Computed values

Q: What does r2SCAN meta-GGA give for In2(CN2)3 [R-3c, rhombohedral] (remark: without LO-TO splitting)?
A: The top optical phonon is 2257 cm⁻¹.

Task: estimate the r2SCAN+rVV10 result for Sr3As2 (strontium arsenide) [Pnma, orthorhombic] (remark: without LO-TO splitting).
Answer: top optical phonon 192 cm⁻¹

Q: What does r2SCAN+rVV10 give for Ba2CdBr6 (barium cadmium bromide) [P21/c, monoclinic] (remark: without LO-TO splitting)?
A: The top optical phonon is 171 cm⁻¹.

Q: What does r2SCAN+rVV10 give for TlCu(CO3)(OH) [P63/m, hexagonal] (remark: without LO-TO splitting)?
A: The top optical phonon is 3766 cm⁻¹.

Task: estimate the r2SCAN meta-GGA result for Sr3Be2O5 [P21/c] (remark: without LO-TO splitting).
Answer: top optical phonon 1024 cm⁻¹

Q: What does r2SCAN meta-GGA give for BaInTaO5 (barium indium tantalum oxide) [C2/c, monoclinic] (remark: without LO-TO splitting)?
A: The top optical phonon is 868 cm⁻¹.

Task: estimate the r2SCAN+U result for NiP4O11 [P21/c] (remark: without LO-TO splitting).
Answer: top optical phonon 1397 cm⁻¹

Q: What does r2SCAN meta-GGA give for PbZnF6 (lead zinc fluoride) [R-3, rhombohedral] (remark: without LO-TO splitting)?
A: The top optical phonon is 544 cm⁻¹.